First-principles data

When the band of the antisymmetric Hf-O stretch of O bonded to C and two Hf (mixed with the skeletal bend at Hf bonded to seven O; one mode per cell) at the reacting site after the step O-H* + Hf(OMe)4 → O-Hf(OMe)3* + MeOH on OH-covered monoclinic HfO2(-111) (2.3 terminal OH nm⁻², 2.3 bridging OH nm⁻²) (1.3 nm² cell) is calculated with r2SCAN+rVV10 (remark: the product may have lower forms), the mean bond length ⟨r⟩ of the stretching bonds is 2.064 angstrom and the Cartesian harmonic force constant k coupling the two atoms along their bond is 11.3 eV/Å². We ran HSE06 on r2SCAN+rVV10 geometries on polar orthorhombic (Pca21) ZrO2 with Y on 12.5% of the cation sites and Nb on 12.5% of the cation sites (stress-free, one quasi-random Zr24Y4Nb4O64 cell, uniform polarization reversal with the polar and spacer layers swapping roles) (remark: not checked against measurements) and found that its transition-state energy for polarization switching, relative to the initial polar state is 19.7 meV per formula unit. When a Be-for-Mg substitution in rock salt MgO (with the pure elements as reservoirs) is calculated with r2SCAN with HSE06 band edges (remark: not checked against measurements), the defect formation energy E^f for a mid-gap Fermi level is 1.73 eV and the most stable charge state with the Fermi level at midgap is 0.00 e. We ran HSE06 on an As-for-Zn substitution in sphalerite ZnSe and found that its nearest-neighbour As–Se distance, charge state +2 is 2.47 angstrom, its arsenic displacement from the lattice site in the +2 charge state is 0.03 angstrom, its nearest-neighbour As–Se distance, charge state +1 is 2.50 angstrom, its arsenic displacement from the lattice site in the +1 charge state is 0.11 angstrom, its nearest-neighbour As–Se distance, charge state 0 is 2.51 angstrom and its arsenic displacement from the lattice site in the 0 charge state is 0.81 angstrom. When a W-for-Si substitution in 4H-SiC (on the quasi-cubic site of Si, net spin 1 μB at charge +1 and 2 μB at charge 0) is calculated with HSE06 + one-dimensional multiphonon theory (remark: from an extrapolated curve; other routes probably dominate; such values missed their lab check badly, and real capture can be far faster), the direct multiphonon hole capture cross-section at 300 K, charge state 0 is 5.5e-24 cm², the direct multiphonon hole capture cross-section at 150 K, charge state 0 is 3e-24 cm², the direct multiphonon hole capture cross-section at 450 K, charge state 0 is 1.7e-23 cm², the hole capture coefficient Cp at 300 K by direct multiphonon capture, initial charge state 0 is 5e-17 cm³/s and the local Arrhenius activation energy of the cross-section for capturing a hole at charge 0, near 300 K is 0.05 eV. When the aqueous cleavage of the Si-Cl bond of Si(OSiH3)3-Cl (a cluster model of SiO2 with leftover Cl) by water (helped by HF) (3 further explicit waters, etchant at 1 mol/L, associative path) is calculated with LC-ωPBE-D3(BJ)/SMD//B3LYP-D4 (remark: this method missed its lab check; in ωB97M-V/SMD it lies below a neighboring minimum, so is no barrier from that side), the ΔG(TS2, Si–Cl cleavage + H transfer) vs. separated reactants at 25 °C is 55.9 kJ/mol. We ran r²SCAN on Au diffusion along the Σ9 (221)[1-10] symmetric tilt grain boundary in fcc Cu (remark: this method missed its lab check) and found that its total activation energy for diffusion along [11-4] is 1.10 eV. We ran r²SCAN on an In atom (bonded to 5 O; 3.57 Å from the defect) at interstitial H (charge -1; as H on metal; nearest metals In at 1.9 Å, Zn at 2.0 Å, In at 2.0 Å, Ga at 3.2 Å and In at 3.5 Å) in amorphous In-Ga-Zn-O (In:Ga:Zn = 4:1:1) (remark: not checked against measurements; a learned potential made the glass; usually not the lowest form at this charge; without the cell's charged background, about 0.2 eV higher per unit of positive charge; with the core hole its sign may differ) and found that its initial-state In 1s core-level shift (CLS) from the mean In binding energy in the defect-free film is -0.17 eV and its initial-state In 1s core-level binding energy shift relative to the same atom in the defect-free structure is 0.04 eV. We ran HSE06 on interstitial O in amorphous In-Ga oxide (In:Ga = 1:2) (at a site where it rests at charge 0 as a peroxide ion, with O bonded to Ga at 1.83 Å, In at 2.26 Å, and O bonded to In at 2.14 Å, In at 2.45 Å) (remark: a learned potential made the glass; not checked against measurements, and a related check on crystals missed; the RPA puts such levels lower in energy; one site in one model; includes a lasting rearrangement of the glass) and found that its E_CBM - E(2-/0) is 1.19 eV. We ran harmonic transition-state theory on RPBE//rev-vdW-DF2 on the reaction CH3NH* → CH2NH* + H* on Ni/Si-terminated NiSi(111) (remark: the barrier may be too low, as DFT didn't follow the whole path) and found that its decadic logarithm of the forward rate coefficient in s⁻¹ at 200 °C is 0.9, its decadic logarithm of the forward rate coefficient in s⁻¹ at 300 °C is 2.8, its decadic logarithm of the forward rate coefficient in s⁻¹ at 400 °C is 4.1 and its base-10 logarithm of the per-site reverse rate constant in s⁻¹ at 300 °C and unit coverages is 2.3. When a (100) superlattice of rutile TiO2 and ZrO2 (1 and 1 cation planes in turn, stress-free, space group Cmc21) is calculated with PBEsol (remark: not checked against measurements), the lowest Γ-point optical phonon frequency (24-atom cell, no LO-TO splitting) is 61 cm⁻¹ and the highest zone-centre optical phonon frequency in the 24-atom cell without LO-TO splitting is 800 cm⁻¹. We ran scalar-relativistic r2SCAN on a pair of neutral Ne and Zn atoms in vacuum (lowest electronic state found, classical scattering by the repulsive part of the potential, Zn striking Ne at rest, by laboratory energy) (remark: not checked against measurements) and found that its nuclear stopping cross section per target atom at a projectile energy of 424 eV is 408 eV Å², its nuclear stopping cross section per target atom at a projectile energy of 1272 eV is 706 eV Å², its nuclear stopping cross section per target atom at a projectile energy of 4240 eV is 1100 eV Å² and its nuclear stopping cross section per target atom at a projectile energy of 12720 eV is 1510 eV Å². We ran RPBE//rev-vdW-DF2 on CCH2OH* → CCHOH* + H* on Ru(0001) (remark: not checked against measurements) and found that its reaction energy E_rxn, non-interacting separate adsorbates is -0.45 eV. When dissociative electron capture by gaseous Mo(CO)2(NH3) to form the Mo(CO)(NH3)⁻ anion and neutral CO is calculated with B2GP-PLYP-D3(BJ)//ωB97X-D3(BJ) (remark: not checked against measurements; a ground state's spin is unsure), the 0 K thermochemical threshold energy is 1.95 eV. When Se on N's site in wurtzite AlN (P63mc) (charge -1) is calculated with HSE06 (partly with r2SCAN force constants) + T-matrix (remark: not checked against measurements; the defect's scattering is probably a little low; a weak resonance can come from the cell's size), the resonance frequency for phonon scattering is 4.2 THz. We ran optB88-vdW//rev-vdW-DF2 on SiH3N(CH3)2 on the Si-terminated C49-TiSi2(021) surface (a < c < b) (remark: the same calculation in rev-vdW-DF2 missed its lab check on binding energies; the surface itself rearranges) and found that its harmonic Gibbs free energy of adsorption at 10 Pa and 200 °C is 0.29 eV, its harmonic Gibbs free energy of adsorption at 10 Pa and 300 °C is 0.60 eV and its harmonic Gibbs free energy of adsorption at 10 Pa and 400 °C is 0.90 eV. When wurtzite AlN with Si on 6.25% of the cation sites and compensating vacancies on 2.08% of the cation sites ((0001) film at +1% biaxial strain, one quasi-random Al44Si3N48 cell, single domain) is calculated with r2SCAN+rVV10 (remark: not checked against measurements), the second-order elastic constant C11 is 378 GPa, the second-order elastic constant C12 is 121 GPa, the second-order elastic constant C13 is 103 GPa, the second-order elastic constant C33 is 345 GPa and the second-order elastic constant C44 is 122 GPa. When C2H6 on F-terminated wurtzite ZnO(10-10), 11.9 F per nm² (coverage 0.75 per nm², intact) is calculated with HSE06-D3//r2SCAN+rVV10 (remark: not checked against measurements; the surface is metastable, as it has a lower form), the electronic adsorption energy ΔE_ads, exothermic negative is -0.27 eV. We ran HSE06 on a Re-for-Si substitution in β-Si3N4 (net spin 1 μB at charge -4 and 2 μB at charge -5, in a metastable form at charge -4) (remark: one charge is never the lowest (negative U); a lower electronic state was found; an unsure charge correction) and found that its ΔQ in the one-dimensional configuration coordinate diagram (-4/-5) is 1.59 amu^½ Å and its max. atomic displacement, -4/-5 is 0.14 angstrom. We ran HISS on a single H2O inserted into amorphous In-Ga-Zn oxide (1:3:6 cation ratio) as an intact molecule or an OH pair (at a site beside a void where it rests at charge 0 as two hydroxyls, with O bonded to Zn at 2.02 Å, Zn at 2.12 Å, In at 2.28 Å, and O bonded to Zn at 1.97 Å, Ga at 1.99 Å, Fermi level at the conduction band minimum, against water vapour) (remark: a learned potential made the glass; not checked against measurements, and a related check on crystals missed; without dispersion; one site in one model) and found that its formation energy at charge 0 is -1.06 eV. We ran r²SCAN on an O atom (bonded to 2 In and 1 Zn; 3.22 Å from the defect) at an O vacancy holding one H (charge +1; as H on metal; the missing O was bonded to 2 In and 1 Ga; nearest metals Ga at 1.8 Å, In at 2.2 Å, In at 3.0 Å, Ga at 3.7 Å and Ga at 3.7 Å) in amorphous InGaZnO4 (remark: not checked against measurements; a learned potential made the glass; without the cell's charged background, about 0.2 eV higher per unit of positive charge; with the core hole its sign may differ) and found that its initial-state O 1s core-level shift (CLS) from the mean O binding energy in the defect-free film is -0.32 eV and its initial-state O 1s core-level binding energy shift relative to the same atom in the defect-free structure is 0.30 eV. We ran DLPNO-CCSD(T)/CBS//B3LYP-D4 plus ωB97M-V/SMD solvation on the reaction SiH2(OH)-SiH(SiH3)2 + OH⁻ (Si-Si cleavage, aqueous, Si cluster model) (3 further explicit waters, etchant at 1 mol/L, direct path with no adduct) (remark: this method missed its lab check) and found that its Gibbs free energy of activation ΔG‡ at 25 °C for the greatest climb from the reactants or any previously reached minimum is 83.6 kJ/mol and its log10 of the Eyring rate constant per bond (s⁻¹) at 25 °C and 1 M etchant is -1.9. When a polar o-phase (Pca21) ZrO2 (111) layer between two grounded Ni (111) contacts (6 cation planes thick, fcc Ni strained to fit the film, abrupt single-domain model, polarization counted from cubic fluorite) is calculated with PBEsol on r2SCAN+rVV10 geometries (remark: the same calculation in r2SCAN+rVV10 missed its lab check; includes any change in the interface's bonding), the n-type SBH difference between polarization states (away from minus toward the electrode) is -0.05 eV. We ran r2SCAN on HSE06 geometries on B on Ge's site next to a vacancy of Si in zinc-blende SiGe (F-43m) (an ordered alloy, charge -1, spin 1, about C3v symmetry, nucleus: Ge with 3 Si at 2.42 Å, with the most spin, mean of 3 alike) (remark: the ground state is unsure; the isotropic part lacks core polarization) and found that its isotropic ⁷³Ge hyperfine constant is -105 MHz and its b(⁷³Ge) (hyperfine tensor with A∥ = a + 2b) is -6.69 MHz.